formula, space group, case, functional, remark, result
CaGa3, Pm-3m, -, DFT-PBEsol, -, density 5.367 g/cm³; mean distance to the nearest neighbour 3.010 Å; lattice constant a 4.256 Å; mean distance from the Ga site to its 12 nearest neighbours 3.010 Å
ZrWGeSi3, P4mm, -, DFT-HSE06, -, computed band gap 0.0 eV
As3Cs2Mg4Na2Sb, I4mm, biaxially strained by -2.4% in the (001) plane, WC, -, "energy relative to the unstrained cell 6.607 meV/atom; mean in-plane stress, positive in tension -1.536 GPa"
Al3As3Ga4Sb4, R3m, -, MACE-MPA-0 (machine-learned potential), -, elastic constant C44 23.24 GPa; Poisson's ratio (Hill average) 0.294; Vickers hardness (empirical estimate) 3.976 GPa; longitudinal speed of sound in a polycrystal 4.378 km/s; transverse speed of sound in a polycrystal 2.364 km/s; elastic Debye temperature 261.9 K
ordered MgS0.2Se0.8, R3m, -, SevenNet-l3i5+D3(BJ) (machine-learned potential), without LO-TO splitting, highest zone-center phonon frequency 373 cm⁻¹
palladium copper antimonide (PdCu4Sb), F-43m, at 4 GPa, DFT-HSE06, -, volume 14 Å³ per atom
C3GeSi4, P-43m, -, MACE-MPA-0 (machine-learned potential), -, volume 13 Å³ per atom
aluminum telluride (AlTe), C2/m, -, DFT (LDA), -, volume 30 Å³ per atom
Pb3S2Se, P-3m1, -, PET-OMAD-S (machine-learned potential), -, shear modulus (Hill average) 24.20 GPa; Young's modulus (Hill average) 62.75 GPa; elastic constant C11 83.13 GPa; elastic constant C12 28.00 GPa; elastic constant C13 43.51 GPa; elastic constant C33 66.71 GPa
intermetallic HfTaNb, Imma, -, DFT-HSE06, -, computed band gap 0.0 eV
Mn2FeNi, Pmm2, at 2 GPa, DFT-HSE06, -, volume 10 Å³ per atom
intermetallic Pd3Zn, Pm-3m, biaxially strained by -1.5% in the (001) plane, HSE12, -, lowest optical phonon at the zone centre (negative if imaginary) 121.0 cm⁻¹